Simulation summary

1. SrCaSb2O4Cl2 (space group Amm2): G0W0+BSE ground-state direct-exciton binding energy 0.664 eV, n at 589 nm including e–h interaction 2.102